DFT results

TiN(111) with a full O layer on the sites of the next N layer and one third of the O terminated by H, versus amorphous SiO<sub>2</sub> (4.1 OH/nm²), initial uptake of tricarbonyl(trimethylenemethane)ruthenium after the inhibitor trimethoxy(propyl)silane (100 Pa; a full layer wherever it stays), precursor gas at 10 Pa by transition-state theory on rev-vdW-DF2//r2SCAN+rVV10 (no better than guessing on published processes) (remark: this method missed its lab check on sticking probabilities; first steps on ideal surfaces, not a film's selectivity; one patch of a glass that a learned potential made; the limits are for a further step that takes 1 s or no time; the reference surface relaxed to a lower form; the slab has a lower form; this approach missed its lab check on selectivity) -> lower bound on log₁₀(r_TiN,ox/r_SiO<sub>2</sub>) for oxidized TiN at 250 °C -6.4, lower bound on log₁₀(r_TiN,ox/r_SiO<sub>2</sub>) for oxidized TiN at 350 °C -7.0, log10 of the oxidized-TiN/SiO<sub>2</sub> uptake rate ratio, upper limit, at 250 °C -4.0, log10 of the oxidized-TiN/SiO<sub>2</sub> uptake rate ratio, upper limit, at 350 °C -0.8